compound  functional  ΔHf [eV atom⁻¹]  measured
chalcopyrite zinc silicon phosphide  HSE06  -0.39  formation enthalpy -123.9 kJ/mol